First-principles data

monoclinic Li$_4$TiV$_3$O$_8$ [C2/m] by r2SCAN+U -> largest atom-resolved magnetic moment 1.84 Bohr magnetons, magnetisation μ$_{0M}$ 0.00 T, FM stabilisation energy against the most favourable competing order -46 meV per magnetic atom
rhombohedral NiF$_3$ (nickel trifluoride) [R$\bar{3}$], start: HSE06 by spin-polarised G₀W₀@HSE06 -> separation between the conduction band edge and the lowest unoccupied d level in G₀W₀ starting from HSE06 0.00 eV